Relaxed structures from a DFT study of Ga on Al's site at the Al core of the 30° Shockley partial in AlSb (F-43m)

They can include metastable forms and reference structures, such as a clean host or a free molecule. Learned potentials proposed many of the starting structures, and made any amorphous part.

The defect in the perfect supercell (Al287GaSb288, charge -2), relaxed in r2SCAN:
576
Lattice="22.7057 -21.4071 0 22.7057 21.4071 0 0 0 17.4789" pbc="T T T"
Sb 22.703 -18.73 0
Al 25.224 -17.837 0
Sb 17.658 -15.161 0
Sb 25.226 -15.162 0.001
Al 20.18 -14.27 0
Al 27.75 -14.266 -0.001
Sb 12.613 -11.592 0
Sb 20.182 -11.593 0
Sb 27.753 -11.592 0.001
Al 15.136 -10.7 0
Al 22.706 -10.703 0
Sb 15.137 -8.024 0
Sb 22.706 -8.027 0
Sb 30.272 -8.027 0.008
Al 10.09 -7.131 0
Al 17.66 -7.132 0
Al 25.232 -7.136 -0.001
Sb 10.091 -4.455 0
Sb 17.661 -4.457 0
Sb 25.235 -4.46 0
Sb 32.834 -4.444 0.001
Al 5.038 -3.566 0
Al 12.613 -3.561 0
Al 20.186 -3.566 0
Sb 5.043 -0.89 0
Sb 12.614 -0.886 0
Sb 20.186 -0.891 -0.001
Sb 27.759 -0.894 -0.001
Al 7.565 0.005 0
Al 15.137 0.01 -0.001
Al 22.71 0.002 -0.001
Al 45.402 0 0
Sb 7.567 2.678 0
Sb 22.708 2.677 -0.001
Sb 30.277 2.675 -0.001
Sb 37.841 2.677 0.001
Al 10.09 3.578 -0.001
Al 17.662 3.576 0.001
Al 25.231 3.569 -0.001
Al 32.801 3.568 -0.001
Al 40.361 3.567 -0.001
Sb 17.658 6.246 0.002
Sb 25.229 6.245 -0.001
Sb 32.797 6.247 0
Al 20.178 7.144 0.001
Al 27.751 7.138 0
Al 35.319 7.138 0
Al 12.612 7.159 0.006
Sb 12.615 9.824 0.002
Sb 20.181 9.817 0.004
Sb 27.751 9.814 0
Al 22.699 10.707 0.002
Al 30.272 10.707 0
Sb 15.15 13.444 0.016
Sb 22.702 13.382 -0.002
Sb 30.274 13.384 0
Al 17.651 14.283 0.007
Al 25.221 14.272 -0.001
Sb 25.224 16.949 0
Al 21.438 -17.841 2.184
Sb 21.441 -15.163 2.185
Sb 29.014 -15.159 2.184
Al 16.396 -14.27 2.185
Al 23.964 -14.271 2.185
Sb 16.397 -11.593 2.185
Sb 23.965 -11.595 2.186
Sb 31.534 -11.587 2.182
Al 11.352 -10.7 2.185
Al 18.92 -10.702 2.185
Al 26.49 -10.702 2.184
Sb 11.353 -8.023 2.184
Sb 18.921 -8.025 2.185
Sb 26.484 -8.026 2.189
Sb 34.064 -8.024 2.175
Al 13.875 -7.131 2.184
Al 21.446 -7.135 2.184
Al 29.011 -7.14 2.183
Al 36.594 -7.124 2.176
Sb 6.305 -4.456 2.185
Sb 13.876 -4.455 2.185
Sb 21.448 -4.46 2.184
Sb 29.025 -4.46 2.183
Sb 36.561 -4.445 2.155
Al 8.827 -3.563 2.185
Al 16.399 -3.562 2.184
Al 23.974 -3.569 2.184
Al 31.557 -3.57 2.169
Al 39.092 -3.588 2.168
Sb 1.257 -0.892 2.184
Sb 8.829 -0.888 2.185
Sb 16.399 -0.888 2.184
Sb 23.972 -0.892 2.184
Sb 31.54 -0.89 2.186
Sb 39.097 -0.901 2.178
Al 3.778 0.002 2.185
Al 11.352 0.008 2.185
Al 18.925 0.003 2.185
Al 26.498 -0.002 2.183
Al 34.068 -0.006 2.174
Al 41.615 -0.007 2.182
Sb 3.783 2.678 2.185
Sb 11.354 2.681 2.184
Sb 18.924 2.676 2.184
Sb 26.493 2.676 2.184
Sb 34.058 2.676 2.185
Sb 41.623 2.673 2.184
Al 6.306 3.574 2.184
Al 13.878 3.578 2.186
Al 21.446 3.572 2.185
Al 29.017 3.567 2.183
Al 36.58 3.567 2.183
Sb 13.881 6.247 2.184
Sb 21.444 6.246 2.184
Sb 29.014 6.245 2.184
Sb 36.58 6.246 2.186
Al 8.834 7.147 2.18
Al 16.408 7.139 2.196
Al 23.966 7.138 2.185
Al 31.536 7.139 2.184
Sb 16.396 9.797 2.176
Sb 23.968 9.814 2.185
Sb 31.535 9.816 2.184
Al 11.359 10.705 2.18
Al 18.907 10.703 2.189
Al 26.488 10.706 2.185
Sb 18.93 13.379 2.183
Sb 26.489 13.382 2.184
Al 21.442 14.267 2.191
Al 29.01 14.275 2.184
Sb 21.435 16.946 2.179
Al 23.954 17.837 2.184
Sb 22.702 -18.732 4.37
Al 25.225 -17.838 4.37
Sb 17.657 -15.164 4.37
Sb 25.228 -15.162 4.37
Al 20.179 -14.272 4.37
Al 27.753 -14.267 4.369
Sb 12.613 -11.592 4.37
Sb 20.18 -11.595 4.37
Sb 27.751 -11.592 4.37
Al 15.136 -10.701 4.37
Al 22.704 -10.703 4.37
Al 30.279 -10.699 4.367
Sb 15.136 -8.024 4.369
Sb 22.703 -8.027 4.372
Sb 30.278 -8.023 4.368
Al 10.091 -7.131 4.369
Al 17.659 -7.133 4.369
Al 25.227 -7.136 4.372
Al 32.811 -7.138 4.358
Sb 10.091 -4.455 4.37
Sb 17.661 -4.457 4.369
Sb 25.233 -4.459 4.37
Sb 32.802 -4.459 4.366
Sb 40.357 -4.463 4.364
Al 5.04 -3.564 4.37
Al 12.614 -3.562 4.37
Al 20.187 -3.568 4.369
Al 27.762 -3.571 4.366
Al 35.331 -3.573 4.354
Sb 5.044 -0.888 4.37
Sb 12.615 -0.887 4.37
Sb 20.187 -0.894 4.368
Sb 27.756 -0.892 4.37
Sb 35.317 -0.891 4.37
Sb 42.882 -0.895 4.368
Al 7.566 0.007 4.37
Al 15.139 0.005 4.37
Al 22.71 0 4.369
Al 30.282 -0.001 4.369
Al 37.842 -0.008 4.364
Al 45.403 -0.003 4.369
Sb 7.569 2.682 4.369
Sb 15.139 2.678 4.37
Sb 22.709 2.676 4.369
Sb 30.276 2.677 4.37
Sb 37.84 2.673 4.369
Al 10.093 3.579 4.369
Al 17.666 3.566 4.374
Al 25.232 3.568 4.369
Al 32.799 3.569 4.368
Al 40.361 3.565 4.369
Sb 17.667 6.235 4.376
Sb 25.231 6.244 4.369
Sb 32.796 6.247 4.37
Sb 10.095 6.252 4.368
Al 12.621 7.148 4.367
Al 20.184 7.14 4.372
Al 27.752 7.138 4.369
Al 35.319 7.138 4.37
Sb 12.621 9.82 4.369
Sb 20.185 9.814 4.369
Sb 27.753 9.814 4.369
Al 15.152 10.703 4.358
Al 22.705 10.704 4.372
Al 30.274 10.708 4.37
Sb 15.132 13.38 4.368
Sb 22.712 13.381 4.374
Sb 30.275 13.384 4.369
Al 17.655 14.265 4.363
Al 25.229 14.273 4.372
Sb 25.225 16.95 4.369
Al 20.172 17.832 4.367
Al 21.439 -17.841 6.555
Sb 21.442 -15.164 6.555
Sb 29.015 -15.158 6.555
Al 16.395 -14.271 6.555
Al 23.965 -14.271 6.555
Sb 16.396 -11.594 6.555
Sb 23.965 -11.594 6.555
Sb 31.54 -11.588 6.555
Al 11.352 -10.7 6.555
Al 18.919 -10.702 6.555
Al 26.49 -10.701 6.555
Sb 11.352 -8.023 6.555
Sb 18.917 -8.026 6.555
Sb 26.492 -8.025 6.555
Sb 34.06 -8.022 6.555
Al 13.875 -7.132 6.555
Al 21.441 -7.135 6.555
Al 29.021 -7.136 6.555
Al 36.592 -7.144 6.555
Sb 6.306 -4.455 6.555
Sb 13.876 -4.456 6.555
Sb 21.447 -4.459 6.555
Sb 29.018 -4.459 6.555
Sb 36.575 -4.462 6.555
Al 8.828 -3.562 6.555
Al 16.4 -3.565 6.555
Al 23.973 -3.568 6.555
Al 31.548 -3.574 6.555
Al 39.1 -3.579 6.555
Sb 1.257 -0.892 6.555
Sb 8.83 -0.886 6.555
Sb 16.401 -0.891 6.555
Sb 23.97 -0.891 6.555
Sb 31.538 -0.894 6.555
Sb 39.099 -0.897 6.555
Al 3.779 0.002 6.555
Al 11.353 0.009 6.555
Al 18.927 -0.004 6.555
Al 26.496 -0.002 6.555
Al 34.063 -0.001 6.555
Al 41.62 -0.007 6.555
Sb 3.783 2.679 6.555
Sb 11.354 2.683 6.555
Sb 18.928 2.667 6.555
Sb 26.493 2.676 6.555
Sb 34.056 2.678 6.555
Sb 41.623 2.673 6.555
Al 6.306 3.574 6.555
Al 13.879 3.577 6.555
Al 21.449 3.569 6.555
Al 29.016 3.569 6.555
Al 36.581 3.565 6.555
Sb 13.879 6.25 6.555
Sb 21.449 6.243 6.555
Sb 29.013 6.247 6.555
Sb 36.579 6.244 6.555
Al 8.835 7.145 6.555
Al 16.404 7.142 6.555
Al 23.97 7.137 6.555
Al 31.536 7.139 6.555
Sb 16.398 9.815 6.555
Sb 23.972 9.812 6.555
Sb 31.536 9.816 6.555
Al 11.365 10.71 6.555
Al 18.921 10.704 6.555
Al 26.491 10.705 6.555
Sb 18.918 13.38 6.555
Sb 26.497 13.382 6.555
Al 21.438 14.269 6.555
Al 29.015 14.276 6.555
Sb 21.439 16.947 6.555
Al 23.959 17.838 6.555
Sb 22.702 -18.732 8.74
Al 25.225 -17.838 8.74
Sb 17.657 -15.164 8.739
Sb 25.228 -15.162 8.739
Al 20.179 -14.272 8.739
Al 27.753 -14.267 8.74
Sb 12.613 -11.592 8.739
Sb 20.18 -11.595 8.739
Sb 27.751 -11.592 8.739
Al 15.136 -10.701 8.74
Al 22.704 -10.703 8.739
Al 30.279 -10.699 8.742
Sb 15.136 -8.024 8.74
Sb 22.702 -8.027 8.738
Sb 30.278 -8.023 8.741
Al 10.091 -7.131 8.74
Al 17.659 -7.133 8.74
Al 25.227 -7.135 8.737
Sb 10.091 -4.455 8.739
Sb 17.661 -4.457 8.74
Sb 25.233 -4.459 8.74
Sb 32.802 -4.459 8.743
Sb 40.357 -4.463 8.745
Al 5.04 -3.564 8.74
Al 12.614 -3.562 8.739
Al 20.187 -3.568 8.74
Al 27.762 -3.571 8.743
Sb 5.044 -0.888 8.74
Sb 12.615 -0.887 8.739
Sb 20.187 -0.894 8.741
Sb 27.756 -0.893 8.74
Sb 35.317 -0.891 8.74
Sb 42.882 -0.895 8.742
Al 7.566 0.007 8.74
Al 15.139 0.005 8.739
Al 22.71 0 8.741
Al 30.282 -0.001 8.741
Al 37.842 -0.008 8.745
Al 45.403 -0.003 8.74
Sb 7.569 2.682 8.74
Sb 15.139 2.678 8.739
Sb 22.709 2.676 8.741
Sb 30.276 2.678 8.739
Sb 37.84 2.673 8.74
Al 10.093 3.579 8.74
Al 17.666 3.566 8.736
Al 25.232 3.568 8.74
Al 32.799 3.569 8.741
Al 40.361 3.565 8.74
Sb 17.667 6.235 8.733
Sb 25.231 6.244 8.741
Sb 32.796 6.247 8.739
Sb 10.095 6.252 8.742
Al 12.621 7.148 8.742
Al 20.184 7.14 8.738
Al 27.752 7.137 8.741
Al 35.319 7.138 8.739
Sb 12.621 9.82 8.74
Sb 20.185 9.814 8.74
Sb 27.753 9.814 8.74
Al 22.705 10.704 8.738
Al 30.274 10.707 8.74
Sb 15.132 13.38 8.742
Sb 22.712 13.381 8.736
Sb 30.275 13.384 8.741
Al 17.655 14.265 8.746
Al 25.229 14.273 8.737
Sb 25.225 16.95 8.741
Al 20.172 17.832 8.743
Al 32.811 -7.138 8.751
Al 35.331 -3.573 8.755
Al 15.152 10.703 8.751
Al 21.438 -17.841 10.925
Sb 21.441 -15.163 10.924
Sb 29.014 -15.159 10.925
Al 16.396 -14.27 10.924
Al 23.964 -14.271 10.924
Sb 16.397 -11.593 10.924
Sb 23.965 -11.595 10.923
Sb 31.534 -11.587 10.928
Al 11.352 -10.7 10.925
Al 18.92 -10.702 10.925
Al 26.49 -10.702 10.926
Sb 11.353 -8.023 10.925
Sb 18.921 -8.026 10.925
Sb 26.484 -8.026 10.92
Sb 34.064 -8.024 10.935
Al 13.875 -7.131 10.925
Al 21.446 -7.136 10.925
Al 29.011 -7.14 10.926
Al 36.594 -7.124 10.933
Sb 6.305 -4.456 10.924
Sb 13.876 -4.455 10.925
Sb 21.448 -4.46 10.925
Sb 29.025 -4.461 10.926
Al 8.827 -3.563 10.924
Al 16.399 -3.562 10.925
Al 23.973 -3.569 10.926
Al 31.557 -3.57 10.94
Al 39.092 -3.588 10.941
Sb 1.257 -0.892 10.925
Sb 8.829 -0.888 10.924
Sb 16.399 -0.888 10.925
Sb 23.972 -0.892 10.925
Sb 31.54 -0.89 10.923
Sb 39.097 -0.901 10.931
Al 3.778 0.002 10.925
Al 11.352 0.008 10.924
Al 18.925 0.003 10.925
Al 26.498 -0.002 10.926
Al 34.068 -0.006 10.936
Al 41.615 -0.007 10.928
Sb 3.783 2.678 10.924
Sb 11.354 2.681 10.925
Sb 18.924 2.676 10.925
Sb 26.493 2.676 10.925
Sb 34.058 2.676 10.924
Sb 41.623 2.673 10.925
Al 6.306 3.574 10.925
Al 13.878 3.578 10.924
Al 21.446 3.572 10.925
Al 29.017 3.567 10.926
Al 36.58 3.567 10.926
Sb 13.881 6.247 10.925
Sb 21.444 6.246 10.925
Sb 29.014 6.245 10.925
Sb 36.58 6.246 10.924
Al 8.834 7.147 10.929
Al 16.408 7.14 10.913
Al 23.966 7.138 10.925
Al 31.536 7.139 10.925
Sb 16.396 9.797 10.934
Sb 23.968 9.814 10.924
Sb 31.535 9.816 10.925
Al 11.359 10.705 10.929
Al 18.907 10.703 10.92
Al 26.488 10.706 10.924
Sb 18.93 13.379 10.926
Sb 26.489 13.383 10.925
Al 21.442 14.267 10.919
Al 29.01 14.275 10.925
Sb 21.435 16.946 10.931
Al 23.954 17.837 10.925
Sb 36.561 -4.445 10.954
Sb 22.703 -18.73 13.109
Al 25.224 -17.837 13.109
Sb 17.658 -15.161 13.109
Sb 25.226 -15.162 13.108
Al 20.18 -14.27 13.109
Al 27.75 -14.266 13.11
Sb 12.613 -11.592 13.109
Sb 20.182 -11.593 13.109
Sb 27.753 -11.592 13.108
Al 15.136 -10.7 13.109
Al 22.706 -10.703 13.109
Al 30.282 -10.704 13.125
Sb 15.137 -8.024 13.109
Sb 22.706 -8.027 13.11
Sb 30.271 -8.027 13.101
Al 10.09 -7.131 13.109
Al 17.66 -7.132 13.109
Al 25.233 -7.136 13.111
Al 32.796 -7.122 13.12
Sb 10.091 -4.455 13.109
Sb 17.661 -4.457 13.109
Sb 25.235 -4.46 13.109
Sb 32.834 -4.444 13.108
Sb 40.346 -4.445 13.14
Al 5.038 -3.566 13.109
Al 12.613 -3.561 13.109
Al 20.186 -3.566 13.11
Al 27.764 -3.573 13.111
Sb 5.043 -0.89 13.109
Sb 12.614 -0.886 13.109
Sb 20.186 -0.891 13.11
Sb 27.759 -0.894 13.11
Sb 35.321 -0.906 13.112
Sb 42.884 -0.891 13.111
Al 7.565 0.005 13.109
Al 15.137 0.01 13.11
Al 22.71 0.002 13.11
Al 30.286 -0.005 13.114
Al 37.835 -0.004 13.12
Al 45.402 0 13.11
Sb 7.567 2.678 13.109
Sb 15.137 2.683 13.111
Sb 22.708 2.677 13.11
Sb 30.277 2.675 13.11
Sb 37.841 2.677 13.108
Al 10.09 3.578 13.11
Al 17.662 3.576 13.109
Al 25.231 3.569 13.11
Al 32.801 3.568 13.11
Al 40.361 3.567 13.11
Sb 10.091 6.248 13.114
Sb 17.658 6.246 13.107
Sb 25.229 6.245 13.11
Sb 32.797 6.247 13.109
Al 20.178 7.144 13.109
Al 27.751 7.138 13.11
Al 35.319 7.138 13.109
Al 12.612 7.159 13.103
Sb 12.615 9.824 13.107
Sb 20.181 9.817 13.106
Sb 27.751 9.814 13.11
Al 22.699 10.707 13.107
Al 30.272 10.707 13.11
Al 15.134 10.778 13.117
Sb 15.15 13.445 13.093
Sb 22.702 13.382 13.111
Sb 30.274 13.384 13.11
Al 17.651 14.283 13.101
Al 25.221 14.272 13.11
Sb 25.224 16.949 13.11
Al 20.155 17.837 13.114
Al 35.397 -3.594 13.238
Al 21.438 -17.839 15.294
Sb 21.443 -15.161 15.294
Sb 29.004 -15.17 15.294
Al 16.397 -14.27 15.294
Al 23.966 -14.269 15.294
Sb 16.398 -11.592 15.294
Sb 23.967 -11.594 15.294
Sb 31.55 -11.606 15.294
Al 11.352 -10.7 15.294
Al 18.921 -10.701 15.294
Al 26.493 -10.702 15.294
Al 34.078 -10.626 15.294
Sb 11.352 -8.023 15.294
Sb 18.921 -8.025 15.294
Sb 26.495 -8.026 15.294
Sb 34.032 -7.959 15.294
Al 13.875 -7.131 15.294
Al 21.446 -7.135 15.294
Al 29.026 -7.139 15.294
Sb 36.581 -4.759 15.294
Sb 6.305 -4.456 15.294
Sb 13.876 -4.455 15.294
Sb 21.448 -4.459 15.294
Sb 29.026 -4.461 15.294
Al 8.827 -3.562 15.294
Al 16.399 -3.562 15.294
Al 23.974 -3.568 15.294
Al 31.562 -3.585 15.294
Al 38.952 -3.595 15.294
Sb 1.255 -0.894 15.294
Sb 8.83 -0.887 15.294
Sb 16.4 -0.888 15.294
Sb 23.972 -0.892 15.294
Sb 31.547 -0.899 15.294
Sb 39.099 -0.906 15.294
Al 3.775 -0.002 15.294
Al 11.353 0.011 15.294
Al 18.924 0.004 15.294
Al 26.498 -0.002 15.294
Al 34.074 -0.003 15.294
Al 41.609 -0.006 15.294
Sb 3.778 2.673 15.294
Sb 11.355 2.684 15.294
Sb 18.922 2.678 15.294
Sb 26.493 2.676 15.294
Sb 34.058 2.678 15.294
Sb 41.624 2.675 15.294
Al 6.299 3.567 15.294
Al 13.877 3.592 15.294
Al 21.445 3.573 15.294
Al 29.017 3.568 15.294
Al 36.581 3.568 15.294
Sb 21.442 6.248 15.294
Sb 29.013 6.245 15.294
Sb 36.58 6.247 15.294
Sb 13.876 6.264 15.294
Al 8.817 7.143 15.294
Al 23.964 7.14 15.294
Al 31.536 7.138 15.294
Al 16.405 7.159 15.294
Sb 16.399 9.824 15.294
Sb 23.964 9.815 15.294
Sb 31.535 9.815 15.294
Al 18.914 10.704 15.294
Al 26.485 10.706 15.294
Ga 13.873 12.453 15.294
Sb 18.91 13.381 15.294
Sb 26.489 13.382 15.294
Al 21.424 14.269 15.294
Al 29.009 14.275 15.294
Sb 21.434 16.947 15.294
Al 23.952 17.835 15.294
Al 35.397 -3.594 17.35
Sb 40.346 -4.445 17.448
Al 30.282 -10.704 17.463
Al 32.796 -7.123 17.468
Al 27.764 -3.573 17.477
Sb 35.321 -0.906 17.476
Sb 42.884 -0.891 17.477
Al 30.286 -0.005 17.474
Al 37.835 -0.004 17.468
Sb 15.137 2.683 17.477
Sb 10.091 6.248 17.475
Al 15.134 10.777 17.472
Al 20.154 17.837 17.474
